Calculated properties

Compound	Space group	Theory	Remark	Formation energy [eV/atom]
As₃La₈PSe₄	C2, No. 5	PBEsol	-	-1.84
IrRhV₃	Cmmm, No. 65	MACE-MPA-0 (machine-learned potential)	-	-0.30
InGeS3	P-31m	rVV10	-	-0.54
Ag₅Se	P6̄2m, No. 189	r2SCAN	-	0.01
Ba3Pd2Cu2	C2/m	PBEsol	-	-0.26
Ba2Ag	I4/mmm	MACE-MPA-0 (machine-learned potential)	-	-0.17
lithium aluminum disulfide	I4̄2d, No. 122	PET-MAD-S 1.6 (machine-learned potential)	-	-1.50
Sc4CS3	Cmmm	r2SCAN	-	-1.88
GeSeTe	P2₁/c, No. 14	LDA	doubtful: it includes the strain energy of another functional's geometry	-0.05
La2Au4Ag3	Fmmm	BEEF-vdW	doubtful: it includes the strain energy of another functional's geometry	-0.49
CoMg₄	C2/c, No. 15	MACE-MPA-0 (machine-learned potential)	-	0.06
Co₄Hf₅Sc₄Zr	P1, No. 1	r2SCAN+rVV10	doubtful: it includes the strain energy of another functional's geometry	-0.16